When the reaction BuCCH → C6H10* (in which its C bonds to the surface's N; BuCCH = 1-hexyne) on bare TiN(100) (1.16 nm² cell) is calculated with r²SCAN+rVV10 (remark: this method missed its lab check on barriers), the ETS − EIS, with the adsorbed state as initial state (IS) is 0.94 eV and the transition-state energy relative to the separated reactants is -0.24 eV. We ran HSE06-D3(BJ)//r²SCAN+rVV10 on the etch step (*CH2)2(*O)SiF + CH3F(g) → (*CH2)(*O)SiF2 + *CH2(CH3) (CH3F breaking the Si-C back bond; CH2 in place of two of the site's O neighbours) on α-cristobalite SiO2(101) with 4.9 Q3 silanols per nm² (1.63 nm² cell) (remark: r2SCAN+rVV10 missed its lab check on barriers) and found that its forward activation barrier starting from the adsorbed reactant is 3.73 eV, its transition-state energy relative to the separated reactants is 3.31 eV and its reverse barrier is 1.96 eV. We ran optB88-vdW//r²SCAN+rVV10 on the reaction C5H10F3OSi* + H* → C5H11F3OSi at a full inhibitor layer of (dimethylamino)dimethyl(3,3,3-trifluoropropyl)silane (bound by SiMe2(C2H4CF3)(NMe2) + H* → SiC5H10F3* + C2H7N; 1.8 per nm²) on amorphous Al2O3 surface bearing 7.2 OH groups per nm² (1.11 nm² cell) (remark: r2SCAN+rVV10 missed its lab check on layers' densities and losses; one patch of a glass that a learned potential made; the slab has a lower form) and found that its activation barrier is 1.29 eV, its energy of reaction to the adsorbed products is 1.24 eV, its ΔE_rxn (separated products) is 2.81 eV and its ΔE_des (gaseous product) is 1.57 eV. When the reaction MoO2Cl2 → MoO2Cl* + Cl* on Ru(0001) slab carrying a complete H adlayer in the fcc hollows (1.01 nm² cell) is calculated with rev-vdW-DF2//r²SCAN+rVV10 (remark: r2SCAN+rVV10 missed its lab check on barriers; a lower path may exist), the ETS − EIS, with the adsorbed state as initial state (IS) is 1.01 eV and the transition-state energy relative to the separated reactants is 0.64 eV. We ran RPBE//r²SCAN+rVV10 on the reaction BuSH → C4H9S* + H* (by C-H scission; BuSH = butanethiol) on clean rhodium (111) surface (0.99 nm² cell) (remark: r2SCAN+rVV10 missed its lab check on barriers; a lower path may exist; its electronic state is in doubt; r2SCAN+rVV10's magnetism here may be an artefact) and found that its ETS − EIS, with the adsorbed state as initial state (IS) is 0.98 eV and its transition-state energy relative to the separated reactants is 0.66 eV. We ran HSE06-D3(BJ)//r²SCAN+rVV10 with a CCSD(T) cluster correction on the etch step (*Si)(*SiH)2SiF + H2O(g) → (*Si)(*SiH)SiF(OH) + *SiH2 (H2O breaking the Si-Si chain bond) on slab of Si(110) whose top-layer atoms are each capped with one H (1.25 nm² cell) (remark: r2SCAN+rVV10 missed its lab check on barriers) and found that its E(TS) − E(adsorbed reactants) is 2.13 eV, its transition-state energy relative to the separated reactants is 1.94 eV and its reverse barrier is 1.92 eV. When the reaction SiH3Cl(g) → SiH3* + Cl* (dissociative adsorption) at the two atoms of one dimer (bare Ge and bare Ge) on otherwise H-covered Si(001)-2×1 (2.36 nm² cell) is calculated with r²SCAN+rVV10 (remark: this method missed its lab check on barriers), the surface reaction barrier from the adsorbed reactant, E_act is 0.37 eV, the transition-state energy relative to the separated reactants is -0.05 eV, the reverse barrier is 1.67 eV and the energetic span of the reaction path (largest rise from any state to a later one) is 0.37 eV. When the reaction Si2H6(g) → Si2H5* + H* (dissociative adsorption) at the two atoms of one dimer (bare Ge and bare Ge) on chlorine-passivated (2×1) reconstruction of the germanium (001) surface, outside the reaction site (2.56 nm² cell) is calculated with RPBE//r²SCAN+rVV10 (remark: r2SCAN+rVV10 missed its lab check on barriers), the surface reaction barrier from the adsorbed reactant, E_act is 0.60 eV, the transition-state energy relative to the separated reactants is 0.70 eV, the reverse barrier is 1.46 eV and the energetic span of the reaction path (largest rise from any state to a later one) is 0.70 eV.